Computed values

ordered Ga0.5Al0.5As0.5Sb0.5 (space group R3m, #160) was studied in PBE, where its average volume per atom equals 27.0 Å3/atom.
CoNiGeSi (space group Pmc21) was studied in PBE, where its average volume per atom equals 12.8 Å3/atom.
Within PBEsol, WGeSi (space group I4mm) is found to have a ΔE_f of -0.22 eV/atom.
Within r2SCAN, a (100)-oriented W2MoGe2Si4 surface (space group Fmm2, #42) (film 9.2 angstroms in thickness) is found to have an avg. NN distance r_NN of 2.531 angstrom, a geometric slab thickness excluding atomic radii of 7.293 angstrom and a shortest interatomic distance of 2.478 angstrom.